DFT results

* Zn3Hg2S4Te [Imm2], under biaxial strain of +1.6% in the (001) plane, other dimensions fixed: DFT (r2SCAN) computed band gap 0.18 eV
* YCoIn5 [P4/mmm], +2.4% uniaxial deformation along [001]: DFT-LDA density of states within about 0.2 eV of the Fermi level 0.356 states/eV per atom, energy relative to the unstrained cell 4.184 meV/atom, uniaxial stress, positive in tension 2.660 GPa
* AgGa6Sn [Cmmm], P4/mmm atomic arrangement: DFT (PBEsol) lattice constant a 6.068 Å, lattice constant b 6.091 Å, lattice constant c 8.098 Å, density 7.156 g/cm³, mean distance to the nearest neighbour 2.899 Å
* CuC4N6 [P4_2/mnm], with the lattice vectors of MnC4N6: DFT-LDA (remark: doubtful) hole mass (harmonic mean over directions) 2.577 m_e
* iron antimonate [C2]: DFT (r2SCAN) (remark: doubtful: it includes the strain energy of another functional's geometry) formation energy -1.30 eV per atom
* MgTa2S4 [Imm2]: hybrid DFT (HSE06) lattice constant a 3.324 Å, lattice constant b 13.35 Å, lattice constant c 5.702 Å, density 6.752 g/cm³, mean distance to the nearest neighbour 2.473 Å, shortest distance from Mg to its first shell of neighbours 2.554 Å
* V2MoSe8 [Cmm2]: LAK (remark: doubtful: it includes the strain energy of another functional's geometry) formation energy -0.26 eV per atom
* Sr2PtAg [R3m]: optB86b-vdW (remark: doubtful) mean Fermi velocity 4.516 10⁵ m/s
* SrB6 [Pm-3m], -2.25% uniaxial strain along [110], other dimensions held: PET-OMat-S (machine-learned potential) lowest optical phonon at the zone centre (negative if imaginary) 164.1 cm⁻¹
* La3GeS2 [C2/m], C2/m atomic arrangement: hybrid DFT (HSE06) (remark: doubtful: it includes the strain energy of another functional's geometry) energy relative to the Immm order 9.322 meV/atom
* BaCrS2 [P4/nmm], under biaxial strain of +3% in the (001) plane, other dimensions fixed: TM density of states within about 0.2 eV of the Fermi level 0.182 states/eV per atom, spin polarisation near the Fermi level 94.69 %, largest spin moment on one atom 3.558 μB, energy relative to the unstrained cell 20.15 meV/atom, mean in-plane stress, positive in tension 4.298 GPa
* Sn4S3Te [Cmmm]: DFT (r2SCAN) volume 26.5 Å³ per atom
* KHBr2 [I4/mcm], under +3% shear between [001] and [100]: evGW0@r²SCAN computed smallest direct gap 7.289 eV
* Cu2ZnCdGa2S6 [P1], (001) plane strained biaxially by +2.4%: evGW0@PBEsol computed smallest direct gap 1.130 eV
* ZrGe2Si3N8 [Pm]: DFT (PBEsol) (remark: doubtful) hole mass (harmonic mean over directions) 1.389 m_e
* calcium orthovanadate [C2/m], -2.25% uniaxial deformation along [010]: GW (G₀W₀@r²SCAN) computed smallest direct gap 6.009 eV; vs experimental value: unstrained Ca3V2O8 (R3c): optical gap = 3.5 eV (fundamental absorption boundary, optical absorption)
* CuBiO2 [P2_1/m], (001) plane strained biaxially by -1.5%: PBE0 (remark: doubtful: the step to a band edge, which was taken from another method's bands, may not hold here) computed band gap 2.43 eV
* AlSCl [R3m]: HLE17 computed band gap 4.77 eV
* Hf2Ti4AuSb [Pm]: DFT (r2SCAN) mean distance from the Au site to its 12 nearest neighbours 2.933 Å
* BaSrZn6In [P-3m1], ordered, space group P-3m1, 0% unlike pairs: hybrid DFT (HSE06) density of states within about 0.4 eV of the Fermi level 0.401 states/eV per atom
* Y2Zn2Cd [P4/mbm]: DFT (PBEsol) volume 21.8 Å³ per atom
* OsPd8 [I4/mmm]: r²SCAN+D3(BJ)-ATM density of states within about 0.2 eV of the Fermi level 1.173 states/eV per atom, spin polarisation near the Fermi level 0.17 %, largest spin moment on one atom 1.574 μB
* Fe3Co4Pd3 [P3m1]: hybrid DFT (HSE06) computed band gap 0.00 eV
* VAu5Ag2 [I4/mmm]: SevenNet-0 (machine-learned potential) shear modulus (Hill average) 12.69 GPa, Young's modulus (Hill average) 36.74 GPa, elastic constant C11 132.0 GPa, elastic constant C12 108.8 GPa, elastic constant C13 111.8 GPa, elastic constant C33 136.2 GPa